Simulation summary

compound  space group  system  method  calculated band gap [eV]
CdSn4Se5  I4/m  at 3 GPa  N12  0.00